DFT results

At the r2SCAN level, the Ge_Si–O_Ni pair with O off-center in nickel monosilicide (NiSi) (Pnma, No. 62) (MnP prototype, 96-site cell, pair distance d = 4.56 Å vs 3.48 Å between their ideal sites, no host neighbors in common, O 3-fold coordinated by Si) shows a relaxation volume difference ΔΩ_rel (pair minus sum of isolated defects) of -0.1 Å3, a maximum host-atom displacement of 0.32 angstrom, a net Bader charge of germanium of 0.24 e, a d_min(Ge-Ni) of 2.33 angstrom, an offset Δr(Ge) from the lattice site of 0.06 angstrom and a net Bader charge of oxygen of -1.73 e.
According to RPBE//rev-vdW-DF2, (CH3)3CNH2 on Mo(110) in the presence of preadsorbed Cp (2.3 × 10¹⁴ cm⁻²) (in-plane cell area 1.75 nm²) (remark: the same calculation in rev-vdW-DF2 missed its lab check on clean surfaces; the clean surface's cell may differ in width) has an adsorption energy relative to that on the clean surface (positive = destabilized) of 0.76 eV.
According to r2SCAN, a pair made of gold on a lattice site and carbon on a lattice site in c-elemental silicon (most favourable atomic arrangement for each defect charge) has a relaxation volume in charge state 0 of -21.8 Å3, a biaxial strain coefficient of the defect formation energy ((001) plane, tensile positive), lowest value over all orientations, charge state 0 of 140 meV/%, a max. slope of formation energy vs. (001) biaxial tensile strain across orientational variants of the defect, charge 0 of 222 meV/%, a strain sensitivity of the defect formation energy under [110] uniaxial tensile stress, signed minimum over orientations (q = 0) of 21 meV/% and a dE_f/dε for uniaxial stress ∥ [110] (ε > 0 in tension, q = 0, max. over orientations) of 183 meV/%.
According to LDA, a coherent, periodic (110) multilayer of perovskite-phase SrTiO3 and CaTiO3 (period of 2 + 2 cation planes, relaxed to zero stress) (remark: not checked against measurements) has an E_form from 0.5 perovskite-type SrTiO3 and 0.5 perovskite-type CaTiO3 of 61.1 meV per formula unit.
At the DD-PBE0 on HSE06 geometries level, N on O's site next to Zn on Ga's site in β-Ga2O3 (C2/m) (charge +3, spin 1/2, on the Ga site with 4 O at a mean 1.84 Å and the O site with 3 Ga at a mean 1.91 Å, about Cs symmetry, nucleus: Ga with 6 O at 1.86 to 2.25 Å, 2.62 Å from the atom with the most spin) (remark: the isotropic part lacks core polarization) shows a ⁶⁹Ga isotropic hyperfine coupling of 42.4 MHz and a dipolar hyperfine coupling T(⁶⁹Ga) (A∥ = A_iso + 2T) of 2.86 MHz.
At the LAK on r2SCAN+rVV10 geometries level, 2H-WSe2 (space group P63/mmc) with Sb replacing 1% of the Se atoms (3.2×10²⁰ cm⁻³) (layered bulk, neutral dopants in a periodic supercell, undoped r2SCAN+rVV10 lattice parameters, without SOC) (remark: not checked against measurements) shows an energy of the VBM above the Fermi level for the undoped host at the same hole concentration, assuming rigid bands of 0.207 eV and a D(E_F) for rigid bands of the pure host at matched hole density of 2.4e+21 per eV per cm³.
At the HSE06 on r2SCAN+rVV10 geometries level, sphalerite-type AlN with Li and Si occupying 4.17% and 8.33% of the cation sublattice, respectively (zero external stress, random alloy modelled by one Al42Si4Li2N48 SQS) (remark: not checked against measurements) shows an E_VBM − E_VBM(wurtzite), aligned at the anions of 0.18 eV and a ΔCBM vs. wurtzite, anion alignment of -1.41 eV.
At the RPBE ΔSCF on r2SCAN+rVV10 geometries level, a surface Ru atom (bonded to H and 9 Ru; level with the adsorbate-free surface's top heavy atom) beside intact adsorbed SiH2(NEt2)2 on uncovered (0001) face of ruthenium (0.63 nm⁻² coverage) (remark: its lab check passed, but had no case like this; at best metastable, as a reacted form is lower) shows a Ru 3d5/2 BE (vs. E_F, one-point calibration to experiment) of 279.66 eV and a Ru 3d5/2 relative binding energy (substrate line set to zero) of -0.34 eV.